Simulation summary

The (110) surface of Zr5TaZn4 (space group P4/mmm) (7.1 Å film) was studied in DFT-PBEsol, where its N(E) within ~0.2 eV of EF equals 1.099 states/eV per atom.